DFT (r2SCAN) predicts that Ba2HfTiO6 in P4mm has a density of 7.19 g/cm^3, a decomposition energy (negative if stable) of 2 meV per atom and a cohesive energy (E_coh) of 6.75 eV/atom.